Simulation summary

Mg on Hf's site next to Mg on Hf's site in HfO2 in Pca21 (charge -1, spin 1/2, about C1 symmetry, nucleus: O with 1 O at 1.33 Å, 1 Mg at 2.06 Å and 1 Hf at 2.30 Å, with the most spin) was studied in hybrid DFT (HSE06) (remark: this charge is never the stable one; the electron may be partly the host's own), where its ¹⁷O HFC principal value A$_{ii}$ (lowest in magnitude) equals 41.8 MHz, its ¹⁷O A-tensor eigenvalue of intermediate magnitude equals 44.4 MHz, its largest-magnitude principal value of the ¹⁷O hyperfine tensor equals -220 MHz and its core-polarisation term of the isotropic ¹⁷O HFCC equals 72.5 MHz. Within B3LYP-D4/C-PCM, the aqueous In–N cleavage intermediate of InCl$_{2}$(H$_{2}$O)-NHIn(OH)$_{2}$(H$_{2}$O) (cluster model for InN) with HF$_{2}$⁻ as the attacking species (3 further explicit waters, etchant at 1 mol/L, a path on which the metal first binds the new group; at this point: with the bond whole and a new group other than water on the metal) is found to have an In(central)–N(leaving) bond length of 2.231 Å, a d(In–F) of the new bond of 2.140 Å and a bond angle between the newly attached and departing groups of 88 deg. polar orthorhombic ZrO$_{2}$ (space group 29) with cation-site La at 6.25% and compensating O vacancies on 1.56% of the O sublattice (coherent with the (001) plane of the polar phase at +3% biaxial strain, in its own most stable orientation, one SQS supercell (Zr$_{30}$La$_{2}$O$_{63}$)) was studied in r²SCAN+rVV10 (remark: not checked against measurements), where its relative energy with respect to the ferroelectric Pca2_1 film equals -23.8 meV per formula unit. Within RPBE ΔSCF on r²SCAN+rVV10 geometries, a Ti atom (in Br3Ti; bonded to 3 Br, and to O and 2 Ru of the surface) of reacted TiBr4 (split into Br3Ti (on O and Ru) and Br (on Ru)) on O(2×2)/Ru(0001) surface with hcp-site O at 1/4 ML coverage (surface concentration Γ = 0.99 nm⁻²) (remark: its lab check passed, but had no case like this; its calibration, in a metal, may not carry over; other products may be lower; less sure for a transition metal in a compound) is found to have a Ti 2p3/2 core-level binding energy (CLBE, Fermi-level reference, aligned to one measured peak) of 455.05 eV. the CH$_{3}$CO/Rh(100) adsorption system was studied in rev-vdW-DF2 (remark: this method missed its lab check), where its formation energy relative to CH$_{4}$(g), H$_{2}$O(g) and H$_{2}$(g) equals 1.05 eV. Within r²SCAN+rVV10, the etch step (*O)SiF3 + HF(g) + MeOH(g) → *OH + CH3OH(g) + SiF4(g) (HF breaking the last Si-O back bond, with MeOH as the proton's relay; once the site has reacted with 2 HF) on amorphous SiO$_{2}$ with a surface OH density of 4.1 nm⁻² (four-coordinate Si site, Si-F = 1.56/1.57/1.57 Å and Si-O = 1.60 Å in the initial state, 1.60 Å bond dissociates, 1.45 nm² periodic cell) (remark: this method missed its lab check on barriers; a higher saddle may lie on the way; a lower path may exist; one patch of a glass that a learned potential made; one site of one small amorphous model; the saddle covers only a later part of the step; the surface is metastable, as it has a lower form) is found to have an activation energy barrier with the start of the path taken as zero of 0.83 eV and an energy of the transition state with respect to the infinitely separated reactants of -0.63 eV. A Zn–Ni defect pair (Zn$_{\mathrm{Si}}$–Ni$_{\mathrm{i}}$) in elemental silicon (charge -1, spin 1/2, about Cs symmetry, nucleus: Si with 1 Ni at 2.32 Å, 3 Si at 2.33 to 2.36 Å and 1 Zn at 2.52 Å, 2.32 Å from the atom with the most spin, mean of 2 alike) was studied in hybrid DFT (HSE06) (remark: the isotropic part lacks core polarization), where its ²⁹Si Fermi contact term equals -30.9 MHz and its ²⁹Si anisotropic HFCC A$_{aniso}$ (A∥ = A$_{iso}$ + 2A_aniso) equals -15.6 MHz. Within r²SCAN with half a core hole, an O atom (neighbours In at 2.13 Å (which has 6 O), In at 2.16 Å (6 O), In at 2.28 Å (6 O), In at 2.30 Å (6 O)) in amorphous multicomponent oxide with In, Ga and Zn cations in a mole ratio of 10:1:1 (undefected host, quenched structure no. 6, broadening width 1 eV, energies corrected to reproduce the experimental peak in ZnO) (remark: such values missed their lab check; a learned potential made the glass) is found to have a leading-edge position of the O K-edge XAS at σ$_{abs}$ = 0.25 Mb of 531.22 eV, an O K-edge XAS centroid (528–548 eV) of 538.23 eV, a X-ray absorption peak energy E$_{p}$ (O K edge, 1st of 3 peaks) of 533.3 eV, an energy of the 2nd of 3 maxima in the oxygen K-edge X-ray absorption spectrum of 537.8 eV and an oxygen K-edge NEXAFS peak position (3rd peak out of 3) of 539.7 eV. Within DFT (r2SCAN), an O atom (bonded to 4 In; 3.45 Å from the defect) at an O vacancy (charge 0; the missing O was bonded to 3 In; nearest metals In at 1.6 Å, In at 2.2 Å, In at 2.6 Å, In at 2.8 Å and Ga at 3.0 Å) in a-In-Ga-O (cation ratio In:Ga = 3:1) (remark: such values missed their lab check; a learned potential made the glass) is found to have a C_Q (e²qQ/h) of ¹⁷O of -1.33 MHz and an EFG asymmetry parameter η of 0.81. Within ωB97M-V/SMD//B3LYP-D4, the aqueous cleavage of the Sn-O bond of Sn(CH3)(OH)2-OSn(OH)2CH3 (a cluster model of a tin-oxo resist) by acetic acid (with 3 extra explicit water molecules and 1 M etchant, route where the new group first attaches to the metal) (remark: this method missed its lab check; the vibrations don't confirm a saddle; includes the metal's uptake of water; the metal may hold too few waters; forms with a further bridge, which can be much lower, were left out) is found to have an electronic energy of the first transition state (Sn–O bond formation with hydrogen transfer) with respect to the isolated reactants of -79.8 kJ mol⁻¹. Within RPBE, In2O3 in Ia-3 (bixbyite-type structure, in tension along [110], other stresses relaxed) (remark: the same calculation in r2SCAN missed its lab check; earlier instabilities weren't tested) is found to have an ideal tensile strength (ITS, first local maximum in true stress) of 11.7 GPa. an O vacancy with 2 F added, near the interface between amorphous HfO$_{2}$ and the amorphous SiO$_{2}$ beneath it (model 2) (0.3 angstroms inside the HfO$_{2}$ (amorphous) from interface 1) was studied in DFT (r2SCAN) (remark: one site in one model; shallow levels aren't counted), where its equilibrium charge state over the entire bandgap of amorphous HfO$_{2}$ equals 0.00 e. Within DFT (r2SCAN), Mo diffusing by the vacancy mechanism in dipalladium silicide in P$\bar{6}$2m (occupying the Pd lattice site, associated with a missing Pd atom) (remark: not checked against measurements) is found to have a binding energy of the solute–vacancy pair (positive values mean binding) of 0.15 eV. Within RPBE//rev-vdW-DF2, the reaction Ir(EtCp)(chd)* → Ir(EtCp)* + chd* on Ir(211) precovered with 7.7 NH per nm² (1.82 nm² cell, chd: 1,3-cyclohexadiene) (remark: the barrier may be too high, as the path starts above the reactants' lowest state) is found to have a transition-state energy referenced to the vapor-phase reactant of 3.07 eV. A Zn atom (with a share of the trapped electrons; neighbours O at 1.92, 1.97 and 1.97 Å; nearest metal In at 2.80 Å; 4.25 Å from the defect) at interstitial H (charge -1; as a hydroxyl; nearest metals Zn at 2.5 Å, In at 2.7 Å, Zn at 2.7 Å, Zn at 2.8 Å and In at 3.1 Å) in amorphous multicomponent oxide with In, Ga and Zn cations in a mole ratio of 2:1:3 was studied in r²SCAN ΔSCF (remark: not checked against measurements; a learned potential made the glass; metals trap two of the electrons, and in HSE06 such forms are almost never as stable as charge +1; includes a lasting rearrangement of the glass; without the cell's charged background, about 0.2 eV higher per unit of positive charge), where its Zn 2p core-level shift (CLS) from the mean Zn binding energy in the pristine film equals 0.30 eV. The nitrogen recoil atom in boron nitride (h-BN structure, bonded to 3 B, 192-atom cell, 0 K, r2SCAN+rVV10 lattice parameters, PKA direction [-0.1 -0.52 0.62 1] in four-index notation, 77° off-bond, 1.2 Å impact parameter on the B atom 3.0 Å ahead, individual trajectory, recoil energy 24.8 eV) was studied in r²SCAN molecular dynamics, where its time of maximum E$_{pot}$ equals 52.4 fs, its displacement of the primary knock-on atom from its lattice site at maximum potential energy equals 3.14 Å, its B–B distance of closest approach in the simulation cell equals 2.01 Å, its minimum B–N distance reached in the cell equals 1.19 Å and its N–N distance of closest approach in the simulation cell equals 1.33 Å.